DFT results

Within PBEsol, B5N3As2 [R3m, #160] is found to have a ΔH_f of -0.14 eV per atom.
ScBS3 [R-3c, #167] was studied in MACE-MPA-0 (machine-learned potential), where its ΔH_f equals -1.07 eV per atom.
ordered BaSi0.25Ge0.75O3 [P1, #1] was studied in MACE-MPA-0 (machine-learned potential), where its ΔH_f equals -2.61 eV per atom.
Within PBE, a sheet of Sn2Pt2Se5S3 is found to have a ΔH_f of -0.37 eV per atom.
ordered In0.25Ga0.75Sb0.75As0.25 [Amm2, #38] was studied in PBE+D3(BJ), where its ΔH_f equals -0.13 eV per atom.
PtSn4 [Ccce, #68] was studied in LAK (remark: doubtful: it includes the strain energy of another functional's geometry), where its ΔH_f equals -0.06 eV per atom.
CoIr3 [Imm2, #44] was studied in MACE-MPA-0 (machine-learned potential), where its ΔH_f equals 0.03 eV per atom.
Within PBEsol, ordered Sr3Si0.5Ge0.5O [Imm2, #44] is found to have a ΔH_f of -1.44 eV per atom.